Computed values

AuCuZn (P3m1)
functional: MACE-MPA-0 (machine-learned potential)
second-order elastic constant C<sub>44</sub>: 24.65 GPa
Poisson's ratio (Voigt–Reuss–Hill average): 0.399
v<sub>L</sub> (polycrystal): 3.586 km s⁻¹
polycrystalline transverse sound velocity: 1.469 km s⁻¹
Debye temperature derived from elastic moduli: 201.3 K

RbAlC<sub>2</sub>O<sub>6</sub> (R-3)
functional: SevenNet-0 (machine-learned potential)
second-order elastic constant C<sub>44</sub>: 13.09 GPa
Poisson's ratio (Voigt–Reuss–Hill average): 0.249
v<sub>L</sub> (polycrystal): 5.231 km s⁻¹
polycrystalline transverse sound velocity: 3.023 km s⁻¹
Debye temperature derived from elastic moduli: 427.3 K

Ba<sub>2</sub>Pb<sub>2</sub>As<sub>2</sub>O (I4/mmm)
functional: MACE-MPA-0 (machine-learned potential)
second-order elastic constant C<sub>44</sub>: 17.07 GPa
Poisson's ratio (Voigt–Reuss–Hill average): 0.275
v<sub>L</sub> (polycrystal): 3.142 km s⁻¹
polycrystalline transverse sound velocity: 1.750 km s⁻¹
Debye temperature derived from elastic moduli: 187.2 K

Mn<sub>2</sub>OSe (I-42d)
functional: PBEsol
remark: not the ground state
second-order elastic constant C<sub>44</sub>: 28.70 GPa
largest atomic spin magnetic moment: 3.988 Bohr magnetons
Poisson's ratio (Voigt–Reuss–Hill average): 0.358
v<sub>L</sub> (polycrystal): 3.948 km s⁻¹
polycrystalline transverse sound velocity: 1.855 km s⁻¹
Debye temperature derived from elastic moduli: 238.7 K

ordered CaS<sub>0.8</sub>Se<sub>0.2</sub> (I4/mmm)
functional: PET-OMAD-S (machine-learned potential)
second-order elastic constant C<sub>44</sub>: 31.00 GPa
Poisson's ratio (Voigt–Reuss–Hill average): 0.229
v<sub>L</sub> (polycrystal): 6.108 km s⁻¹
polycrystalline transverse sound velocity: 3.621 km s⁻¹
Debye temperature derived from elastic moduli: 420.4 K

SrRu2SiP (I4mm)
functional: PET-OMat-S (machine-learned potential)
second-order elastic constant C<sub>44</sub>: 60.99 GPa
Poisson's ratio (Voigt–Reuss–Hill average): 0.174
v<sub>L</sub> (polycrystal): 5.130 km s⁻¹
polycrystalline transverse sound velocity: 3.223 km s⁻¹
Debye temperature derived from elastic moduli: 401.4 K

AuGaS<sub>2</sub> (I-42m)
functional: SevenNet-l3i5 (machine-learned potential)
second-order elastic constant C<sub>44</sub>: 1.30 GPa
ω<sub>max</sub>(Γ) of the simulation cell: 367.1 1/cm
Poisson's ratio (Voigt–Reuss–Hill average): 0.352

Ta4Al3 (P6/mmm)
functional: PET-MAD-S 1.6 (machine-learned potential)
second-order elastic constant C<sub>44</sub>: 96.65 GPa
Poisson's ratio (Voigt–Reuss–Hill average): 0.233
v<sub>L</sub> (polycrystal): 5.302 km s⁻¹
polycrystalline transverse sound velocity: 3.128 km s⁻¹
Debye temperature derived from elastic moduli: 405.7 K

Zr<sub>3</sub>TeSe<sub>5</sub> (P31m)
functional: rVV10
second-order elastic constant C<sub>44</sub>: 11.01 GPa
Poisson's ratio (Voigt–Reuss–Hill average): 0.235

SrHfPt2 (P4/mmm)
functional: SevenNet-l3i5 (machine-learned potential)
second-order elastic constant C<sub>44</sub>: 21.77 GPa
Poisson's ratio (Voigt–Reuss–Hill average): 0.376
v<sub>L</sub> (polycrystal): 3.326 km s⁻¹
polycrystalline transverse sound velocity: 1.484 km s⁻¹
Debye temperature derived from elastic moduli: 180.0 K

CdAlIr₄Sr₄Si₂ (No. 107)
functional: PET-OMat-S (machine-learned potential)
second-order elastic constant C<sub>44</sub>: 21.06 GPa
Poisson's ratio (Voigt–Reuss–Hill average): 0.198
v<sub>L</sub> (polycrystal): 3.369 km s⁻¹
polycrystalline transverse sound velocity: 2.068 km s⁻¹
Debye temperature derived from elastic moduli: 235.0 K

Ag<sub>2</sub>ZnGa (I-4m2)
functional: MACE-MPA-0 (machine-learned potential)
second-order elastic constant C<sub>44</sub>: 14.60 GPa
Poisson's ratio (Voigt–Reuss–Hill average): 0.409
v<sub>L</sub> (polycrystal): 3.163 km s⁻¹
polycrystalline transverse sound velocity: 1.241 km s⁻¹
Debye temperature derived from elastic moduli: 163.3 K

Pb<sub>3</sub>Si<sub>11</sub> (I-4m2)
functional: PET-OMat-S (machine-learned potential)
second-order elastic constant C<sub>44</sub>: 43.16 GPa
Poisson's ratio (Voigt–Reuss–Hill average): 0.273
v<sub>L</sub> (polycrystal): 4.870 km s⁻¹
polycrystalline transverse sound velocity: 2.723 km s⁻¹
Debye temperature derived from elastic moduli: 311.8 K

Mn<sub>4</sub>Pt<sub>3</sub>Ni (P4/mmm)
functional: MACE-MPA-0 (machine-learned potential)
second-order elastic constant C<sub>44</sub>: 113.9 GPa
Poisson's ratio (Voigt–Reuss–Hill average): 0.346
v<sub>L</sub> (polycrystal): 4.608 km s⁻¹
polycrystalline transverse sound velocity: 2.238 km s⁻¹
Debye temperature derived from elastic moduli: 307.5 K

Al7P6As (R3m)
functional: PET-MAD-S 1.6 (machine-learned potential)
second-order elastic constant C<sub>44</sub>: 40.85 GPa
Poisson's ratio (Voigt–Reuss–Hill average): 0.253
empirically estimated Vickers hardness: 6.982 GPa
v<sub>L</sub> (polycrystal): 7.389 km s⁻¹
polycrystalline transverse sound velocity: 4.251 km s⁻¹
Debye temperature derived from elastic moduli: 510.7 K

TlGa<sub>3</sub>Al<sub>2</sub>N<sub>6</sub> (P3m1)
functional: SevenNet-0 (machine-learned potential)
second-order elastic constant C<sub>44</sub>: 60.53 GPa
Poisson's ratio (Voigt–Reuss–Hill average): 0.302
v<sub>L</sub> (polycrystal): 6.434 km s⁻¹
polycrystalline transverse sound velocity: 3.427 km s⁻¹
Debye temperature derived from elastic moduli: 494.2 K